PW6B95-D3(BJ)//ωB97X-D3(BJ) gives the gas-phase oxidative addition Ir(EtCp)(CO) + NH3 → IrH(EtCp)(NH2)(CO) (remark: the same calculation in ωB97M-V missed its lab check on transition metals' reaction enthalpies; strong spin-orbit coupling is left out) a H(products) − H(reactants) at 298 K of -133.9 kJ/mol.

r2SCAN-D4//ωB97X-D3(BJ) predicts that the gas-phase abstraction MoH2(EtCp)2 + OH → MoH(EtCp)2 + H2O (remark: the same calculation in ωB97M-V missed its lab check on transition metals' reaction enthalpies) has a H(products) − H(reactants) at 298 K of -198.9 kJ/mol.

PW6B95-D3(BJ)//ωB97X-D3(BJ) predicts that the reaction of Al(CH3)3 with HBr to form Al(CH3)2Br and CH4 in the gas phase has a H(products) − H(reactants) at 298 K of -176.8 kJ/mol.

ωB97M-V//ωB97X-D3(BJ) predicts that the gas-phase ligand exchange TiF4 + In(CH3)3 → Ti(CH3)F3 + In(CH3)2F (remark: not checked against measurements) has a H(products) − H(reactants) at 298 K of 65.6 kJ/mol, a Gibbs free energy of the products relative to the reactants at 100 °C and 1 bar of 61.6 kJ/mol, a Gibbs free energy of the products relative to the reactants at 200 °C and 1 bar of 60.2 kJ/mol, a Gibbs free energy of the products relative to the reactants at 300 °C and 1 bar of 58.7 kJ/mol and a Gibbs free energy of the products relative to the reactants at 400 °C and 1 bar of 57.2 kJ/mol.